First-principles data

[PET-OMat-S (machine-learned potential)] GaGe3C3N (Pm): cell volume per atom = 12 Å³ per atom
[DFT (PBEsol)] Sr3InO (Pm-3m): cell volume per atom = 27 Å³ per atom